DFT results

Within DFT-r2SCAN, CrThN2 (P4/nmm, No. 129) is found to have a net magnetic moment μ of 0.00 μB per atom.
Sc5SbTe4 (Immm, No. 71) was studied in DFT-r2SCAN, where its net magnetic moment μ equals 0.00 μB per atom.
Within DFT-r2SCAN, Ti2MoGe2 (P4/mbm) is found to have a net magnetic moment μ of 0.00 μB per atom.
Within r2SCAN+rVV10, Al4Sb3As (P-43m) is found to have a net magnetic moment μ of 0.00 μB per atom.
La3InTe2 (Immm) was studied in DFT-r2SCAN, where its net magnetic moment μ equals 0.00 μB per atom.
Within DFT-HSE06, SnV2O7 (Pa-3, No. 205) is found to have a net magnetic moment μ of 0.00 μB per atom.
CaGe2O5 (Pbam, No. 55) was studied in DFT-r2SCAN, where its net magnetic moment μ equals 0.00 μB per atom.
Li2Nb4O11 (C2/c, No. 15) was studied in r2SCANh, where its net magnetic moment μ equals 0.00 μB per atom.
Na6GaNb3Si6O24 (P1) was studied in DFT-r2SCAN, where its net magnetic moment μ equals 0.00 μB per atom.
Within DFT-HSE06, sodalite-type Cd4Al6O12Te is found to have a net magnetic moment μ of 0.00 μB per atom.
SrMgMn(PO4)2 (P-1, No. 2) was studied in r2SCAN+U, where its net magnetic moment μ equals 0.00 μB per atom.
ilmenite-type KSbO3 was studied in rev-vdW-DF2, where its net magnetic moment μ equals 0.00 μB per atom.
Within DFT-r2SCAN, Ba5Ga6O14 (P21/c, No. 14) is found to have a net magnetic moment μ of 0.00 μB per atom.
Zr2Nb2C3 (C2/m, No. 12) was studied in r2SCAN+rVV10, where its net magnetic moment μ equals 0.00 μB per atom.
hexagonal Ge2Sb2Te5 was studied in rev-vdW-DF2, where its net magnetic moment μ equals 0.00 μB per atom.
Within DFT-r2SCAN, Sc6Se2S3 (C2/m) is found to have a net magnetic moment μ of 0.00 μB per atom.
Sc2Ni2Sn (P4/mbm, No. 127) was studied in DFT-r2SCAN, where its net magnetic moment μ equals 0.00 μB per atom.
Within DFT-r2SCAN, Sr3Ga2O6 (Cmce, No. 64) is found to have a net magnetic moment μ of 0.00 μB per atom.
Ga5As3Se3 (Cm) was studied in DFT-r2SCAN, where its net magnetic moment μ equals 0.00 μB per atom.
ilmenite-type ZnGeO3 (R-3) was studied in rev-vdW-DF2, where its net magnetic moment μ equals 0.00 μB per atom.
Within r2SCAN+rVV10, LaAg2Sb2 (Cmcm, No. 63) is found to have a net magnetic moment μ of 0.00 μB per atom.
Within r2SCAN+rVV10, Zr2Se (Pnnm) is found to have a net magnetic moment μ of 0.00 μB per atom.
Within DFT-r2SCAN, Ti3Co5 (Im-3m, No. 229) is found to have a net magnetic moment μ of 0.62 μB per atom.
Within vdW-DF3-opt2, Ge2Te3 (R-3m, No. 166) is found to have a net magnetic moment μ of 0.00 μB per atom.